{"formula": "triclinic CdCu4Ge2S4Te4Zn", "sg": "P1", "xc": "MS2", "remark": "doubtful: it includes the strain energy of another functional's geometry", "mixing energy relative to Cu2CdGeS2Te2 and Cu2ZnGeS2Te2 in the C2 structure [meV per atom]": 3.557}